Computed values

Q: What does r2SCAN give for PbCmV2O8 (space group I-4m2)?
A: The volume is 14.2 Å³ per atom.

Q: What does r2SCAN give for ZrAgZnSn (space group Pmmm)?
A: The field gradient Vzz (Zr) is -0.95 ×10²¹ V/m², the field gradient's asymmetry (Zr) is 0.72, the quadrupole coupling size (Zr) is 4.06 MHz, the highest NQR line (Zr) is 1.12 MHz, the field gradient Vzz (Ag) is 5.95 ×10²¹ V/m² and the field gradient's asymmetry (Ag) is 0.33.

Q: What does r2SCAN give for ThBa2P2N6 (space group R-3m)?
A: The energy above hull is 67 meV/atom, the cohesive energy is 5.37 eV/atom, the density is 5.80 g/cm³ and the formation energy with spin-orbit coupling is -1.232 eV/atom.

Q: What does r2SCAN give for U4Pd11Ga20 (space group C2/m)?
A: The states at Fermi level with spin-orbit coupling is 0.42 per eV per atom.